Task: estimate the r²SCAN+rVV10 result for C8H7CoN3OS2 (space group P-1).
Answer: total magnetic moment per atom 0.0 μB/atom

Task: estimate the r²SCAN result for MgPd5Y2Zn2 (space group #127).
Answer: mean Bader atomic volume of yttrium 15.1 Å^3, mean Bader atomic volume of magnesium 6.2 Å^3, mean Bader atomic volume of palladium 22.7 Å^3 and mean Bader atomic volume of zinc 12.8 Å^3